DFT results

According to linear response in PBEsol, TiVSnC (space group P63mc) has an electron-phonon coupling strength of 0.42. According to linear response in r2SCAN, In4Se3S2 (space group C2/m) has an electron-phonon coupling strength of 0.51. At the linear response in r2SCAN level, Nb₂Ru₆B (space group Fm-3m, No. 225) shows an electron-phonon coupling strength of 0.43. At the linear response in r2SCAN level, LiMg₆ (space group R-3, No. 148) shows an electron-phonon coupling strength of 0.31. According to linear response in r2SCAN, Y₄ZrN₅ (space group C2/m, No. 12) (spin-orbit: if heavy) has an electron-phonon coupling strength of 0.31. According to linear response in r2SCAN, V₃GaC (space group Cmcm, No. 63) has an electron-phonon coupling strength of 0.51. At the linear response in r2SCAN level, Pd₃CdH (space group Pm-3m, No. 221) shows an electron-phonon coupling strength of 0.53. According to linear response in r2SCAN, AlHf₄N₃ (space group P6₃/mmc, No. 194) has an electron-phonon coupling strength of 0.41. At the linear response in r2SCAN level, Sc₃AsTe₂ (space group C2/c, No. 15) shows an electron-phonon coupling strength of 0.32. According to linear response in r2SCAN, Mg₂ScO₃ (space group Immm, No. 71) has an electron-phonon coupling strength of 0.40. At the linear response in r2SCAN level, Ti4CN3 (space group Pm-3m) shows an electron-phonon coupling strength of 0.58. According to linear response in r2SCAN, LaZn₂ (space group Imma, No. 74) has an electron-phonon coupling strength of 0.991. At the linear response in r2SCAN level, ZrMoN (space group P-62m, No. 189) shows an electron-phonon coupling strength of 0.85. At the linear response in r2SCAN level, BaCuGa (space group P2₁3, No. 198) shows an electron-phonon coupling strength of 0.163. At the linear response in r2SCAN level, ZrNbC₂ (space group R-3m, No. 166) shows an electron-phonon coupling strength of 0.64. At the linear response in r2SCAN level, Pd₅P₂ (space group C2/c, No. 15) shows an electron-phonon coupling strength of 0.502. According to linear response in r2SCAN, TiNb₂C₂ (space group R-3m, No. 166) (spin-orbit: if heavy) has an electron-phonon coupling strength of 0.22. At the linear response in r2SCAN level, CaIrSn (space group Pnma, No. 62) shows an electron-phonon coupling strength of 0.40. According to linear response in r2SCAN, Y₅AsS₄ (space group Immm, No. 71) has an electron-phonon coupling strength of 0.56. According to linear response in r2SCAN, Ca3PdSi3 (space group C2/m) (spin-orbit: if heavy) has an electron-phonon coupling strength of 0.34. According to linear response in PBEsol, Zr₃Ru (space group P4/mmm, No. 123) has an electron-phonon coupling strength of 0.53. At the linear response in PBEsol level, Li₃La₂Ni₂ (space group Cmmm, No. 65) shows an electron-phonon coupling strength of 0.61. According to linear response in PBEsol, LaRhPdGe₂ (space group P4/nmm, No. 129) has an electron-phonon coupling strength of 0.76. According to linear response in PBEsol, Zr₃AlC₄ (space group Pm-3m, No. 221) has an electron-phonon coupling strength of 0.42.